Computed values

γ-GaSe, ultrathin sheet, 2L by r2SCAN+D3(BJ) -> energy of cleavage 0.27 J m⁻²